DFT results

## PbSnS3 (Pnma)
r2SCAN+rVV10 results
energy of formation: -0.60 eV/atom

## ordered Mg0.2Zn0.8O (P3m1)
r2SCAN results
energy of formation: -1.88 eV/atom

## ordered CuIn0.125Ga0.875O2 (C2/m)
r2SCANh results
energy of formation: -1.51 eV/atom

## FeCd15Sn16As24P8 (P1)
r2SCAN+rVV10 results
energy of formation: -0.16 eV/atom

## OY3Zr (Pm-3m)
r2SCAN+rVV10 results
energy of formation: -1.19 eV/atom

## OsPdSb6 (C2/m)
r2SCAN results
energy of formation: -0.21 eV/atom

## ordered HgBeTe1.9375Se0.0625 (C2)
HSEsol results
energy of formation: -0.37 eV/atom

## AsBiSe3 (Pnma)
optB86b-vdW results
energy of formation: -0.22 eV/atom